r2SCAN+D3(BJ)-ATM run on MgCu2Se2 [R-3m, rhombohedral], (11-20) slab, t_film = 11.7 Å finished: CBM depth below vacuum = 3.98 eV
vdW-DF3-opt1 run on Cd2OS [I-42d, tetragonal], (110) slab, t_film = 3.9 Å finished: CBM depth below vacuum = 4.53 eV
HSE06+D3 run on ordered InSe0.5S0.5 [P63mc, hexagonal], 2D sheet, 2-layer stack finished: CBM depth below vacuum = 4.24 eV
HISS run on Ag2CdGeSe3Te [Cm, monoclinic], (010) slab, t_film = 16.8 Å finished: CBM depth below vacuum = 4.59 eV
hybrid DFT (HSE06) run on Na4InBr5 [I4/m, tetragonal], (100) slab, t_film = 14.4 Å finished: CBM depth below vacuum = 1.72 eV
WC run on Sn2Ge3S2Se3 [Cm], (010) surface, 4.0 Å film finished: CBM depth below vacuum = 3.69 eV
HISS run on SrZn2P2 [I4/mmm, tetragonal], (101) slab, t_film = 11.2 Å finished: CBM depth below vacuum = 3.37 eV
DFT-PBEsol run on Cs2RbAsF6 [Fm-3m, cubic], (110) slab, t_film = 10.0 Å finished: CBM depth below vacuum = 1.55 eV
DFT (LDA) run on InGa2BAs4 [Cm, monoclinic], (010) slab, t_film = 3.9 Å finished: CBM depth below vacuum = 3.99 eV
DFT (LDA) run on SrInBF6 [P1, triclinic], 2D sheet, 2-layer stack (remark: doubtful) finished: CBM depth below vacuum = 5.56 eV
hybrid DFT (HSE06) run on trilithium tantalate [C2/m, monoclinic], (010) slab, t_film = 7.6 Å finished: CBM depth below vacuum = 4.35 eV
DFT (LDA) run on Ba2AgAuAs2 [P-6m2, hexagonal], (11-20) slab, t_film = 9.1 Å finished: CBM depth below vacuum = 3.28 eV